Simulation summary

With GGA-PBEsol, we obtain for Y₆Al₂C (space group Fm-3m) a wavenumber of the lowest-lying optical phonon at the Brillouin zone centre (negative if imaginary) of 45.84 cm⁻¹, an EPC constant λ of 0.510 and a 300 K electron mean free path of 4.149 nm.
Calculations on Sn₄SiGe₅ (space group Imm2) (-2% equibiaxial strain in (010)) with MACE-MPA-0 (machine-learned potential) yield a wavenumber of the lowest-lying optical phonon at the Brillouin zone centre (negative if imaginary) of 33.93 cm⁻¹.
With HSE, we obtain for W₂AlC (space group P6₃/mmc) (-2.25% equibiaxial strain in (10-10)) a wavenumber of the lowest-lying optical phonon at the Brillouin zone centre (negative if imaginary) of 62.22 cm⁻¹.
With HISS, we obtain for RhAg₄ (space group I4/m) (+2.4% [001] uniaxial strain) a wavenumber of the lowest-lying optical phonon at the Brillouin zone centre (negative if imaginary) of 105.0 cm⁻¹.